formula & symmetry & system & theory & remark & surface energy [J/m²] \\
\hline
trigonal CdZn$_{2}$S$_{2}$Se & No. 156 & (11$\bar{2}$0) surface, 7.9 Å thick layer & vdW-DF & doubtful: it includes the strain energy of another functional's geometry & 0.36 \\